{"compound": "Ta4Pb4SeS7", "space_group": "Cm", "method": "PBEsol", "formation energy [eV per atom]": -0.92}
{"compound": "Cd2SSe", "space_group": "P3m1", "method": "r²SCAN", "formation energy [eV per atom]": -0.77}
{"compound": "Pb3Sn2Se2Te3", "space_group": "C2/m", "method": "SevenNet-0 (machine-learned potential)", "formation energy [eV per atom]": -0.44}
{"compound": "Ti2Se", "space_group": "C2/m", "method": "SevenNet-0 (machine-learned potential)", "formation energy [eV per atom]": -0.82}
{"compound": "Ca2LaGa6", "space_group": "P6/mmm", "method": "PET-MAD-S 1.6 (machine-learned potential)", "formation energy [eV per atom]": -0.68}
{"compound": "In2Se", "space_group": "C2/m", "method": "PET-OMAD-S (machine-learned potential)", "formation energy [eV per atom]": -0.27}
{"compound": "HgZn3SSe3", "space_group": "Cm", "method": "PBEsol", "formation energy [eV per atom]": -0.57}
{"compound": "AgCu3", "space_group": "P4/mmm", "method": "PET-OMAD-S (machine-learned potential)", "formation energy [eV per atom]": 0.06}
{"compound": "Ti2RhC", "space_group": "R-3m", "method": "r2SCAN+SOC", "remark": "doubtful: it includes the strain energy of another functional's geometry", "formation energy [eV per atom]": -0.84}
{"compound": "FePd4CoPt3", "space_group": "Cm", "method": "MACE-MPA-0 (machine-learned potential)", "formation energy [eV per atom]": -0.07}
{"compound": "TiNi12Sb3", "space_group": "P4/mmm", "method": "r²SCAN", "formation energy [eV per atom]": -0.18}
{"compound": "TaAsTe", "space_group": "Immm", "method": "PBEsol", "formation energy [eV per atom]": -0.38}
{"compound": "CuGaOS", "space_group": "P21/c", "method": "HSE06", "formation energy [eV per atom]": -1.08}
{"compound": "Co4PtNi8", "space_group": "C2/m", "method": "SevenNet-0 (machine-learned potential)", "formation energy [eV per atom]": 0.01}
{"compound": "VCrMnSi", "space_group": "F-43m", "method": "PBEsol", "formation energy [eV per atom]": -0.44}
{"compound": "Ga2Al2PSb3", "space_group": "Pmm2", "method": "PET-OMat-S (machine-learned potential)", "formation energy [eV per atom]": -0.20}
{"compound": "TiNb2C2", "space_group": "C2/c", "method": "r²SCAN", "formation energy [eV per atom]": -0.75}
{"compound": "Ga2Al3BAs6", "space_group": "Cm", "method": "MACE-MPA-0 (machine-learned potential)", "formation energy [eV per atom]": -0.26}
{"compound": "TaO2", "space_group": "P21/c", "method": "r²SCAN", "formation energy [eV per atom]": -2.85}
{"compound": "TiW4", "space_group": "I4/m", "method": "BLYP", "remark": "doubtful: it includes the strain energy of another functional's geometry", "formation energy [eV per atom]": -0.07}
{"compound": "Sr2CuO2ClI", "space_group": "I4mm", "method": "r²SCAN", "formation energy [eV per atom]": -2.19}
{"compound": "Y2Ag2Mg3", "space_group": "C2/m", "method": "PET-MAD-S 1.6 (machine-learned potential)", "formation energy [eV per atom]": -0.25}
{"compound": "Ge2SSe3", "space_group": "Cm", "method": "rVV10", "formation energy [eV per atom]": -0.21}
{"compound": "Au6AgIn3", "space_group": "P21/m", "method": "PET-OMAD-S (machine-learned potential)", "formation energy [eV per atom]": -0.12}